| Crystal | Symmetry | Case | Method | Remark | Result | experiment |
|---|---|---|---|---|---|---|
| Co3RuSi8 | Cmmm, no. 65 | - | GFN1-xTB (tight binding) | - | lowest optical phonon at the zone centre (negative if imaginary) -25.58 cm⁻¹ | - |
| ScNbO4 | P-4m2, no. 115 | - | PBE | doubtful: it includes the strain energy of another functional's geometry | formation energy -3.01 eV/atom | - |
| Ti2MnRu | P4/mmm, no. 123 | - | SevenNet-l3i5 (machine-learned potential) | - | bulk modulus 177 GPa | - |
| Zr3Al3C5 | P63/mmc, no. 194 | with the lattice vectors of Ti3Al3C5 | r2SCAN | - | density of states within about 0.4 eV of the Fermi level 0.077 states/eV per atom | - |
| SnWO5 | Cm, no. 8 | biaxial ε∥ = +1.5%, (001) plane | r2SCAN | - | calculated band gap 2.64 eV | - |
| CuAu-I ordered Ga0.5In0.5As | P-4m2, no. 115 | biaxial ε∥ = -0.5%, (001) plane | PET-OMat-S (machine-learned potential) | - | volume 26.6 Å³/atom | - |
| Fe2Ni | I4/mmm, no. 139 | biaxial ε∥ = +0.8%, (001) plane | PBE | - | lattice constant a 2.509 Å; lattice constant c 11.01 Å; density 8.167 g/cm³; mean distance to the nearest neighbour 2.509 Å; shortest distance from Fe to its first shell of neighbours 2.509 Å; longest distance from Fe to its first shell of neighbours 2.616 Å | - |
| ullmannite (NiSbS) | - | biaxial ε∥ = +1.6%, (001) plane | PBEsol | - | density 6.865 g/cm³; mean distance to the nearest neighbour 2.395 Å; shortest distance from S to its first shell of neighbours 2.324 Å; longest distance from S to its first shell of neighbours 2.564 Å; strain normal to the (001) plane -0.963 % | unstrained NiSbS (ullmannite, P213): density 6.65 g/cm³ |
| Cu3TeS3Cl | R3m, no. 160 | biaxial ε∥ = -0.8%, (0001) plane | SevenNet-0 (machine-learned potential) | - | lowest optical phonon at the zone centre (negative if imaginary) 46.24 cm⁻¹ | - |
| wurtzstannite Cu2ZnGeS4 | - | - | PBE | - | calculated band gap 0.54 eV | band gap 2.0 eV (orthorhombic) |
| CdSnBr6 | R3, no. 146 | - | PBE+D3(BJ) | without LO-TO splitting | highest zone-center phonon 207 cm-1 | - |
| CsTlCl3 | Fm-3m | -3% biaxial strain in the (001) plane | SevenNet-l3i5 (machine-learned potential) | - | volume 34.9 Å³/atom | - |
| CoPt4Ni3Si8 | Pm | +0.8% uniaxial strain along [001] | WC | - | density of states within about 0.4 eV of the Fermi level 0.280 states/eV per atom | - |
| Ru | - | shear strain of +2.25% between the [0001] and [1-100] directions | PBEsol | - | mean distance to the nearest neighbour 2.605 Å; shortest distance from Ru to its first shell of neighbours 2.605 Å; longest distance from Ru to its first shell of neighbours 2.691 Å | - |
| PbFI | P4/nmm, no. 129 | - | AM05 | - | mean electronic relative permittivity 5.838; long-wavelength refractive index (mean over directions) 2.416 | - |
| Rb3Ca2Cl7 | I4/mmm | +2% biaxial strain in the (110) plane | PBEsol | - | volume 32.2 Å³/atom | - |